PET-MAD-S 1.6 (machine-learned potential) gives the (100) surface of TaNbP2 (Imm2) (6.7 Å film) a surface energy of 2.73 J/m2.

DFT-PBE gives the InGaNAs (112̄0) surface (R3m) (7.4 Å thick) a surface energy of -0.10 J/m2.

PET-OMAD-S (machine-learned potential) gives the AlB₃P₂As₂ (112̄0) surface (R3m) (6.8 Å thick) a surface energy of 1.17 J/m2.

DFT (LDA) predicts that the (10-10) surface of wurtzite ZnSe (P63mc) (3.5 Å film) (remark: doubtful: it includes the strain energy of another functional's geometry) has a surface energy of 0.50 J/m2. Measurements on ZnSe (F-43m) find a surface energy of 0.6 J/m² ((110) face, fracture energy, fracture experiments).

SCAN predicts that the L12 Au₃Cu (111) surface (4.6 Å thick) (remark: doubtful: it includes the strain energy of another functional's geometry) has a surface energy of 0.91 J/m2.

DFT-PBEsol gives the TiMoNi₄ (110) surface (C2/m) (10.1 Å thick) a surface energy of 2.91 J/m2.

DFT (r2SCAN) gives the (001) surface of Au (Fm-3m) (6.2 Å film) a surface energy of 1.06 J/m2. In the lab, Au (Fm-3m) shows a mean surface energy of 1.39 J/m² (at melting point).

SevenNet-0 (machine-learned potential) gives the ZrPtGe (110) surface (F4̄3m) (6.5 Å thick) a surface energy of 1.32 J/m2.

DFT (LDA) gives the orthorhombic tritantalum pentanitride (001) surface (15.5 Å thick) (remark: doubtful: it includes the strain energy of another functional's geometry) a surface energy of 2.13 J/m2.

DFT-PBE gives the Al₅PAs₄ (112̄0) surface (R3m) (4.0 Å thick) a surface energy of 0.58 J/m2.

PBE+D4 gives the (010) facet of S phase (MgCuAl₂) (4.6 Å thick) (remark: doubtful: it includes the strain energy of another functional's geometry) a surface energy of 1.26 J/m2.

DFT-PBEsol predicts that the yttrium orthoniobate (010) surface (P2/c) (10.8 Å thick) (remark: doubtful: the result may have an error that comes from the set-up or the analysis) has a surface energy of 1.45 J/m2.